Calculated properties

Task: estimate the transition-state theory on r2SCAN+rVV10 result for the reaction Ge-O + CH3OH → Ge-OCH3 + H-O of one molecule with one Ge-O bond in GeO2 with an amorphous structure (at one 1.74 Å bond picked as typical, with the attacked Ge bonded to 4 O, and the leaving O to 2 Ge at an angle of 126° to the bond) (remark: not checked against measurements; a learned potential made the glass; other bonds change too; may be several orders of magnitude too high; the highest of 2 saddles; no tunnelling or back reaction).
Answer: log10 per-bond rate (s⁻¹, equilibrated with 1 bar of gas, 25 °C) -9.6

Q: What does transition-state theory on r2SCAN+rVV10 give for the reaction Mg-O + NH3 → Mg-NH2 + H-O of one molecule with one Mg-O bond in CaMgSi2O6 with an amorphous structure (at one 1.99 Å bond picked as typical, with the attacked Mg bonded to 5 O, and the leaving O to 1 Si, 1 Mg and 1 Ca at angles of 101° and 114° to the bond) (remark: not checked against measurements; a learned potential made the glass; other bonds change too; the search is unsure in glasses with a metal; the product is barely a minimum; no tunnelling or back reaction)?
A: The log10 per-bond rate (s⁻¹, equilibrated with 1 bar of gas, 400 °C) is -9.4 and the log10 per-bond rate (s⁻¹, equilibrated with 1 bar of gas, 900 °C) is -3.3.

Q: What does transition-state theory on r2SCAN+rVV10 give for the reaction Si-C + CH3OH → Si-OCH3 + H-C of one molecule with one Si-C bond in SiBCN glass (H atomic fraction 8%, model stoichiometry Si28B24N54C8H10) (at one 1.9 Å bond picked as typical, with the attacked Si bonded to 2 N and 2 C, and the leaving C to 2 B and 2 Si at angles of 95°, 115° and 130° to the bond) (remark: not checked against measurements; the glass is a bond-switching model; other bonds change too; this glass's gap and easiest reactions may be those of defects; may be several orders of magnitude too high; the attacked bond doesn't fully break; no tunnelling or back reaction)?
A: The log10 per-bond rate (s⁻¹, equilibrated with 1 bar of gas, 25 °C) is -51.7.

Task: estimate the transition-state theory on r2SCAN+rVV10 result for the reaction Hf-O + NH3 → Hf-NH2 + H-O of one molecule with one Hf-O bond in Hf2Si2O5N2 with an amorphous structure (at one 2.02 Å bond picked for a low transition state, with the attacked Hf bonded to 6 O, and the leaving O to 2 Hf at an angle of 104° to the bond) (remark: not checked against measurements; a learned potential made the glass; other bonds change too; may be several orders of magnitude too high; the search is unsure in glasses with a metal; rough, as the saddle's unstable mode wasn't resolved; includes a lasting rearrangement of the glass; no tunnelling or back reaction).
Answer: log10 per-bond rate (s⁻¹, equilibrated with 1 bar of gas, 25 °C) 7.2

Q: What does transition-state theory on r2SCAN+rVV10 give for the reaction Si-Si + H2S → Si-SH + H-Si of one molecule with one Si-Si bond in amorphous hydrogenated silicon with 10 at.% hydrogen content (simulated as H12Si108) (at one 2.36 Å bond picked as typical, with the attacked Si bonded to 4 Si, and the leaving Si to 4 Si at angles of 88°, 102° and 111° to the bond) (remark: not checked against measurements; a learned potential made the glass; other bonds change too; some cells of the glass have a lower form; may be several orders of magnitude too high; no tunnelling or back reaction)?
A: The log10 per-bond rate (s⁻¹, equilibrated with 1 bar of gas, 25 °C) is -41.7.